Computed values

crystal  case  functional  remark  result
adsorbate-free Ta(110)  O atom (in C3H7O; bonded to C, and to 3 Ta of the surface) of reacted iPrOH (split into C3H7O (on Ta) and H (on Ta)), coverage = 0.81/nm2  r²SCAN ΔSCF on r²SCAN+rVV10 geometries  other products may be lower  core-level O 1s binding energy (from the Fermi level, calibrated to one measured line) 532.16 eV
1 ML H(fcc)/Ru(0001)  O atom (in C8H21HfO4; bonded to H, C and Hf) of reacted Hf(OEt)4 (turned into C8H21HfO4 (with H from the slab, on Ru)), coverage = 0.63/nm2  r²SCAN ΔSCF on r²SCAN+rVV10 geometries  its lab check passed, but had no case like this; other products may be lower  core-level O 1s binding energy (from the Fermi level, calibrated to one measured line) 533.22 eV
monoclinic HfO2 (-111) surface after fluorination (18.3 × 10¹⁴ F atoms/cm²)  surface O atom (bonded to 3 Hf; 3.2 Å below the adsorbate-free surface's top heavy atom; one of 2 alike) beside intact adsorbed Hf(NEtMe)4, coverage = 0.76/nm2  PBEsol ΔSCF on r²SCAN+rVV10 geometries  its lab check passed, but had no case like this; the surface is metastable, as it has a lower form; a bond of the surface opens  core-level O 1s binding energy (from the vacuum level of the adsorbate-free surface, calibrated to one measured line) 537.63 eV; core-level O 1s binding-energy shift (relative to the substrate's own line) -0.20 eV
a-Ta2O5 with OH coverage of 4.7 nm⁻²  surface O atom (bonded to 2 H and Ta; donating an H bond to O; 2.3 Å below the adsorbate-free surface's top heavy atom) beside the adsorbed product of the step O-Zr(C5H5)(NMe2)2* + H2O → O-Zr(C5H5)(NMe2)(OH)* + HNMe2 (earlier: ZrCp(NMe2)3 binds at O-H and loses NMe2 as HNMe2), coverage = 0.79/nm2  r²SCAN ΔSCF on r²SCAN+rVV10 geometries  its lab check passed, but had no case like this; one small patch, and a learned potential made the glass; the surface is metastable, as it has a lower form; the product may have lower forms  core-level O 1s binding energy (from the vacuum level of the adsorbate-free surface, calibrated to one measured line) 538.81 eV; core-level O 1s binding-energy shift (relative to the substrate's own line) 3.58 eV; initial-state part of the O 1s shift (relative to the substrate's own line) 1.56 eV; final-state (screening) part of the O 1s shift (relative to the substrate's own line) 2.02 eV
OH-terminated α-cristobalite SiO2(101) bearing 4.9 single Si–OH groups per square nanometer  surface O atom (bonded to H and Si, and to Zn of the adsorbate; donating an H bond to O; level with the adsorbate-free surface's top heavy atom) beside the adsorbed product of the step O-ZnMe* + O3 → O-Zn(OOOMe)* (earlier: ZnMe2 binds at O-H and loses Me as CH4), coverage = 0.61/nm2  PBEsol ΔSCF on r²SCAN+rVV10 geometries  its lab check passed, but had no case like this; the product may have lower forms  core-level O 1s binding energy (from the vacuum level of the adsorbate-free surface, calibrated to one measured line) 539.30 eV; core-level O 1s binding-energy shift (relative to the substrate's own line) 1.36 eV
hydroxylated wurtzite ZnO(0001) with a bridging OH density of 5.6 × 10¹⁴ cm⁻²  surface O atom (bonded to H and 2 Zn; donating an H bond to O; 0.1 Å above the adsorbate-free surface's top heavy atom) beside the adsorbed product of the step O-Ga(NMe2)2* + H2O → O-Ga(NMe2)(OH)* + HNMe2 (earlier: Ga(NMe2)3 monomer binds at O-H and loses NMe2 as HNMe2), coverage = 0.92/nm2  r²SCAN ΔSCF on r²SCAN+rVV10 geometries  its lab check passed, but had no case like this; the slab has an unscreened polarization field; the slab's own field lowers the top's lines by roughly 0.2 eV against the substrate's; the product may have lower forms  core-level O 1s binding energy (from the vacuum level of the adsorbate-free surface, calibrated to one measured line) 533.49 eV; core-level O 1s binding-energy shift (relative to the substrate's own line) 0.21 eV; initial-state part of the O 1s shift (relative to the substrate's own line) -0.57 eV
adsorbate-free Ti(0001)  O atom (in C6H5CoO; bonded to C, and to 3 Ti of the surface) of the adsorbed product of the step CoCp(CO)2 → Co(C5H5)(CO)* + CO*, coverage = 0.84/nm2  RPBE ΔSCF on r²SCAN+rVV10 geometries  its lab check passed, but had no case like this; the product may have lower forms  core-level O 1s binding energy (from the Fermi level, calibrated to one measured line) 532.13 eV
bare 4H-polytype SiC(11-20)  O atom (in C2H5O; bonded to C, and to Si of the surface) of reacted EtOH (split into C2H5O (on Si) and H (on C)), coverage = 0.93/nm2  PBEsol ΔSCF on r²SCAN+rVV10 geometries  other products may be lower  core-level O 1s binding energy (from the vacuum level of the adsorbate-free surface, calibrated to one measured line) 536.63 eV
adsorbate-free W(110)  O atom (bonded to 2 H, and to W of the surface) of intact adsorbed H2O, coverage = 0.88/nm2  RPBE ΔSCF on r²SCAN+rVV10 geometries  its lab check passed, but had no case like this  core-level O 1s binding energy (from the Fermi level, calibrated to one measured line) 533.66 eV
Ti3AlC(001)/a-HfO2/Ti3AlC(001) MIM structure  O atom (bonded to 4 Hf at 2.03 to 2.46 Å; 3.2 Å from the defect's centre; 4.5 Å into the amorphous HfO2 from the electrode's outer plane) at Cl on O's site (1.9 Å into the amorphous HfO2 from the electrode's outer plane) in a stack  PBEsol ΔSCF on r²SCAN geometries  atoms' shifts narrowly missed their lab check; one small model of the interface; the stack's own moments are left out; the oxide's binding energies are probably too high  core-level O 1s binding energy (from the Fermi level, calibrated to one measured line) 531.29 eV
hydroxylated α-Al2O3(0001) surface with 15.3 bridging OH groups per nm²  surface O atom (bonded to H and 2 Al, and to Ta of the adsorbate; donating 2 H bonds to O; level with the adsorbate-free surface's top heavy atom) beside the adsorbed product of the step O-H* + O-TaCl4* → (O)2TaCl3* + HCl (earlier: TaCl5 binds at O-H and loses Cl as HCl), coverage = 0.73/nm2  PBEsol ΔSCF on r²SCAN+rVV10 geometries  its lab check passed, but had no case like this; the product may have lower forms  core-level O 1s binding energy (from the vacuum level of the adsorbate-free surface, calibrated to one measured line) 536.18 eV; core-level O 1s binding-energy shift (relative to the substrate's own line) 1.84 eV
hydroxylated monoclinic ZrO2(-111), with 4.5 bridging OH per nm²  surface O atom (bonded to H and Zr, and to Ga of the adsorbate; accepting an H bond from O; 0.4 Å above the adsorbate-free surface's top heavy atom) beside intact adsorbed GaMe3, coverage 0.75 per nm²  PBEsol ΔSCF on r²SCAN+rVV10 geometries  its lab check passed, but had no case like this; a bond of the surface opens  core-level O 1s binding energy (from the vacuum level of the adsorbate-free surface, calibrated to one measured line) 536.16 eV; core-level O 1s binding-energy shift (relative to the substrate's own line) 1.33 eV
H-covered Si(100)-p(2×1) with all dimers doubly occupied (one H per dimer Si)  O atom (bonded to H, and to Si of the surface) of intact adsorbed OH, coverage = 0.85/nm2  HSE06 ΔSCF on r²SCAN+rVV10 geometries  its lab check passed, but had no case like this; a bond of the surface opens  core-level O 1s binding energy (from the vacuum level of the adsorbate-free surface, calibrated to one measured line) 536.77 eV
hydroxyl-covered β-Ga2O3(010) slab with 5.8 terminal and 5.8 bridging OH per nm² of surface  O atom (in C5H7O2; bonded to C; accepting 2 H bonds from O) of reacted acetylacetone (enol) (split into C5H7O2 (on Ga) and H (on O)), coverage = 0.73/nm2  r²SCAN ΔSCF on r²SCAN+rVV10 geometries  its lab check passed, but had no case like this; other products may be lower  core-level O 1s binding energy (from the vacuum level of the adsorbate-free surface, calibrated to one measured line) 536.82 eV; core-level O 1s binding-energy shift (relative to the substrate's own line) 1.08 eV; initial-state part of the O 1s shift (relative to the substrate's own line) 0.53 eV; final-state (screening) part of the O 1s shift (relative to the substrate's own line) 0.55 eV
adsorbate-free Cu(111)  O atom (bonded to 3 Cu of the surface; one of 2 alike) of the adsorbed product of the step O2 → O* + O* (O2 dissociates at its O-O bond), coverage = 1.14/nm2  r²SCAN ΔSCF on r²SCAN+rVV10 geometries  the product may have lower forms  core-level O 1s binding energy (from the Fermi level, calibrated to one measured line) 528.99 eV
m-HfO2(010) between W(110) electrodes  O atom (bonded to 4 Hf at 2.12 to 2.29 Å; 4.0 Å from the defect's centre; 4.1 Å into the monoclinic HfO2(010) from the electrode's outer plane) at N on O's site (1.5 Å outside the electrode's outer plane) in a stack  r²SCAN ΔSCF  atoms' shifts narrowly missed their lab check; one small model of the interface; atoms move off their sites; the oxide's binding energies are probably too high  core-level O 1s binding energy (from the Fermi level, calibrated to one measured line) 531.43 eV
bare bixbyite Y2O3(111)  O atom (bonded to H and C, and to Y of the surface) of intact adsorbed HCOOH, coverage 0.52 per nm²  HSE06 ΔSCF on r²SCAN+rVV10 geometries  its lab check passed, but had no case like this; at best metastable, as a reacted form is lower  core-level O 1s binding energy (from the vacuum level of the adsorbate-free surface, calibrated to one measured line) 537.44 eV; core-level O 1s binding-energy shift (relative to the substrate's own line) 3.69 eV
TiN(001)/HfO2(010)/TiN(001) heterostructure with HfO2 in the monoclinic phase  O atom (bonded to 2 Hf at 2.00 to 2.09 Å and 1 Ti at 2.02 Å; 2.7 Å from the defect's centre; 2.0 Å into the monoclinic HfO2(010) from the electrode's outer plane) at an O vacancy (2.2 Å into the monoclinic HfO2(010) from the electrode's outer plane) in a stack  LAK ΔSCF on r²SCAN geometries  atoms' shifts narrowly missed their lab check; one small model of the interface; the stack has a lower, rebuilt form; the oxide's binding energies are probably too high  core-level O 1s binding energy (from the Fermi level, calibrated to one measured line) 530.70 eV
bare (111) slab of bixbyite-phase In2O3  surface O atom (bonded to In, and to C of the adsorbate; 1.0 Å above the adsorbate-free surface's top heavy atom) beside intact adsorbed HCOOH, coverage = 0.56/nm2  r²SCAN ΔSCF on r²SCAN+rVV10 geometries  at best metastable, as a reacted form is lower; a bond of the surface opens  core-level O 1s binding energy (from the vacuum level of the adsorbate-free surface, calibrated to one measured line) 535.46 eV; core-level O 1s binding-energy shift (relative to the substrate's own line) 0.52 eV; initial-state part of the O 1s shift (relative to the substrate's own line) -0.71 eV; final-state (screening) part of the O 1s shift (relative to the substrate's own line) 1.23 eV
bare h-La2O3(0001)  O atom (bonded to C; O-C 1.15 Å) of intact adsorbed Mo(CO)6, coverage = 0.83/nm2  HSE06 ΔSCF on r²SCAN+rVV10 geometries  its lab check passed, but had no case like this; a bond of the surface opens; a little less sure, as it converged slowly  core-level O 1s binding energy (from the vacuum level of the adsorbate-free surface, calibrated to one measured line) 537.43 eV
pair of Pt(111) electrodes separated by amorphous HfO2  O atom (bonded to 1 H at 0.99 Å and 3 Hf at 2.23 to 2.66 Å; bonded to the added H; 2.8 Å into the amorphous HfO2 from the electrode's outer plane) at H on O's site (1.9 Å into the amorphous HfO2 from the electrode's outer plane) in a stack  PBEsol ΔSCF on r²SCAN geometries  atoms' shifts narrowly missed their lab check; one small model of the interface; the stack has a lower, rebuilt form; includes a wider rearrangement of the stack; atoms move off their sites; the oxide's binding energies are probably too high  core-level O 1s binding energy (from the Fermi level, calibrated to one measured line) 530.65 eV
Si0.5Ge0.5(100)-(2×1), with one Cl on each dimer atom  O atom (bonded to Ru; one of 2 alike) of intact adsorbed RuO4, coverage 0.82 per nm²  HSE06 ΔSCF on r²SCAN+rVV10 geometries  its lab check passed, but had no case like this; one random arrangement of the alloy; at best metastable, as a reacted form is lower; a bond of the surface opens; less sure, as electrons probably drifted into a level that the hole pulls down  core-level O 1s binding energy (from the vacuum level of the adsorbate-free surface, calibrated to one measured line) 536.16 eV
a-InGaZnO4 with OH coverage of 6.9 nm⁻²  surface O atom (bonded to Ga and In, and to Hf of the adsorbate; 0.3 Å below the adsorbate-free surface's top heavy atom) beside the adsorbed product of the step O-Hf(NEtMe)3* + H2O → O-Hf(NEtMe)2(OH)* + HNEtMe (earlier: Hf(NEtMe)4 binds at O-H and loses NEtMe as HNEtMe), coverage = 0.86/nm2  HSE06 ΔSCF on r²SCAN+rVV10 geometries  its lab check passed, but had no case like this; one small patch, and a learned potential made the glass; the surface is metastable, as it has a lower form; the product may have lower forms  core-level O 1s binding energy (from the vacuum level of the adsorbate-free surface, calibrated to one measured line) 534.95 eV; core-level O 1s binding-energy shift (relative to the substrate's own line) 0.41 eV
adsorbate-free Mo(110)  O atom (bonded to C and Si, and to Mo of the surface; one of 2 alike) of intact adsorbed SiPh(OMe)3, coverage = 0.65/nm2  RPBE ΔSCF on r²SCAN+rVV10 geometries  its lab check passed, but had no case like this  core-level O 1s binding energy (from the Fermi level, calibrated to one measured line) 533.22 eV